Simulation summary

In4Te2SeS [#156], arsenic-for-selenium substitution (As_Se), 1 out of 4 by optB86b-vdW (remark: doubtful: the moment doesn't fit the electron count, so bands are partly filled on this k-mesh) → net spin moment of the cell 0.556 μB, largest spin moment on one atom 0.045 μB
ZnHfF6 [#225], aluminum-for-zinc substitution (Al_Zn), 1 out of 4 by GGA-PBE (remark: doubtful) → net spin moment of the cell 0.481 μB, largest spin moment on one atom 0.142 μB
HfSn3O8 [#47], nitrogen-for-oxygen substitution (N_O) (site 3 of 4), 1 out of 16 by revPBE → net spin moment of the cell 1 μB, largest spin moment on one atom 0.760 μB
Li2TaNbO6 [#146], molybdenum-for-tantalum substitution (Mo_Ta), 1 out of 4 by GGA-PBE → net spin moment of the cell 0.998 μB
zinc-blende ScN, lead-for-scandium substitution (Pb_Sc), 1 out of 16 by GGA-PBE → net spin moment of the cell 0.999 μB, largest spin moment on one atom 0.124 μB
Al3InPAs3 [#38], neutral arsenic vacancy (V_As) (next to 3 Al and 1 In), 32-atom supercell by DFT-LDA (remark: doubtful: the moment doesn't fit the electron count, so bands are partly filled on this k-mesh) → net spin moment of the cell 0.872 μB, largest spin moment on one atom 0.166 μB
zinc-blende InAs [F-43m], neutral As interstitial, 32-atom cell by r²SCAN → net spin moment of the cell 0.926 μB, largest spin moment on one atom 0.167 μB
chalcopyrite InGaP2, iron-for-gallium substitution (Fe_Ga), 1 out of 8 by GGA-PBEsol (remark: doubtful: the moment doesn't fit the electron count, so bands are partly filled on this k-mesh) → net spin moment of the cell 3.593 μB, largest spin moment on one atom 2.620 μB